DFT results

[DFT-PBE] Mg3Cu2O5 (Immm): formation energy = -1.72 eV/atom
[DFT-PBE] HfTaNbC3 (P-3m1), P-3m1 order with 33% unlike pairs: formation energy = -0.78 eV/atom
[DFT-PBE] ordered Sc0.6Ga0.4N (R-3m, rhombohedral): formation energy = -1.12 eV/atom
[MACE-MPA-0 (machine-learned potential)] intermetallic CoCuAl2 (Fm-3m, cubic): formation energy = -0.38 eV/atom
[DFT-PBEsol] CoCuGaSb (Pmc21): formation energy = -0.07 eV/atom
[DFT-PBE] titanium aluminum boride (Ti3AlB2) (P63/mmc, hexagonal): formation energy = -0.35 eV/atom
[DFT-PBEsol] ordered W0.5Mo0.5GeSi (P4mm, tetragonal): formation energy = -0.31 eV/atom
[LAK] lead titanium tin oxide (Pb2TiSnO6) (Fm-3m, cubic) (remark: doubtful: it includes the strain energy of another functional's geometry): formation energy = -2.19 eV/atom
[SCAN] Ba4SrO5 (I4/mmm) (remark: doubtful: it includes the strain energy of another functional's geometry): formation energy = -2.79 eV/atom
[MACE-MPA-0 (machine-learned potential)] LaPbAlZrO6 (F-43m, cubic): formation energy = -2.94 eV/atom
[PBE+D3] ordered Cs0.5Rb0.5Br (R-3m, rhombohedral): formation energy = -2.05 eV/atom
[rVV10] SnZn3Se3Te (Pm, monoclinic): formation energy = -0.47 eV/atom
[WC] HfSiC2 (P63mc, hexagonal): formation energy = -0.03 eV/atom
[PET-OMAD-S (machine-learned potential)] ordered Ta0.5Nb0.5GeSi (Cm, monoclinic): formation energy = -0.41 eV/atom
[PET-OMat-S (machine-learned potential)] Co2PI (P-6m2): formation energy = 0.00 eV/atom
[DFT-PBE] Mn6Pd7Al13 (R-3): formation energy = -0.49 eV/atom
[rSCAN] silver indium telluride (AgInTe2) (R3m, rhombohedral) (remark: doubtful: it includes the strain energy of another functional's geometry): formation energy = -0.30 eV/atom; vs measured: AgInTe2 (I-42d): formation enthalpy -123 kJ/mol, or -0.3187 eV/atom
[r²SCAN+D3(BJ)] tin magnesium oxide (SnMgO2) (P4mm, tetragonal): formation energy = -1.96 eV/atom
[DFT-PBEsol] ordered Mg0.25Zn0.75Se (R3m, rhombohedral): formation energy = -0.79 eV/atom
[DFT-PBEsol] iron nickel boride (FeNiB2) (I-4m2, tetragonal): formation energy = -0.38 eV/atom
[DFT-PBE] ordered AuGa1.5Al0.5P3 (Cm, monoclinic): formation energy = -0.20 eV/atom
[DFT-PBE] CsGeBrI2 (Cm, monoclinic): formation energy = -1.09 eV/atom
[DFT-PBEsol] silver copper cobalt antimonide (AgCu3Co2Sb2) (R3m, rhombohedral): formation energy = 0.20 eV/atom
[DFT (LDA)] NiIn3 (Immm) (remark: doubtful: it includes the strain energy of another functional's geometry): formation energy = -0.02 eV/atom
[PET-OMAD-S (machine-learned potential)] niobium aluminum carbide (Nb5Al2C3) (R-3m, rhombohedral): formation energy = -0.59 eV/atom
[rev-vdW-DF2] WTaS2Se2 (P3m1, trigonal): formation energy = -0.86 eV/atom
[revPBE] chromium manganese phosphide (CrMnP2) (P-3m1, trigonal) (remark: doubtful: it includes the strain energy of another functional's geometry): formation energy = -0.45 eV/atom
[PET-OMAD-S (machine-learned potential)] Mg3Ag2P2S (P4/mmm, tetragonal): formation energy = -0.52 eV/atom
[DFT-PBE] LaBeSbO (P4/nmm, tetragonal): formation energy = -1.68 eV/atom
[DFT-r2SCAN] LiNbO3-type MnSnO3 (remark: doubtful: it includes the strain energy of another functional's geometry): formation energy = -1.94 eV/atom
[DFT-PBEsol] Hg4SSe3 (Pm): formation energy = -0.18 eV/atom
[revPBE] lutetium bismuth gallium oxide (LuBiGa2O6) (P-3m1, trigonal) (remark: doubtful: it includes the strain energy of another functional's geometry): formation energy = -1.83 eV/atom